Simulation summary

ordered HfIn$_{0.5}$Al$_{0.5}$ in I-4m2 by r2SCAN -> electrical resistivity at 300 K 27.5 uOhm cm
cubic perovskite TlMgF$_3$, under an applied pressure of 4 GPa by M06-SX -> calculated band-gap energy 5.32 eV